Simulation summary

formula, symmetry, method, remark, energy of mixing from BaBrI and SrBrI in the P4/nmm structure [meV/atom]
ordered Ba₀.₂₅Sr₀.₇₅BrI, I4mm, optB86b-vdW, doubtful: it includes the strain energy of another functional's geometry, 3.969